First-principles data

[DFT-r2SCAN] CoSi2 in contact with GaSb(110): interface energy per unit area = 1.36 J m⁻²